Computed values

Within r²SCAN, indium on the aluminum site near the interface of a-Al2O3 on a-InGa3Zn2O8 (interface 1, depth 1.4 Å into a-Al2O3, 4 oxygen neighbors) (remark: one site in one model; shallow levels aren't counted) is found to have a charge state stable throughout the band gap of amorphous InGa3Zn2O8 of 0.00 e. tin on the gallium site near the interface of a-HfO2 on a-InGa3Zn2O8 (interface 1, depth 2.6 Å into a-InGa3Zn2O8, 4 oxygen neighbors) was studied in HISS (remark: one site in one model; shallow levels aren't counted), where its charge state stable throughout the band gap of amorphous InGa3Zn2O8 equals 1 e.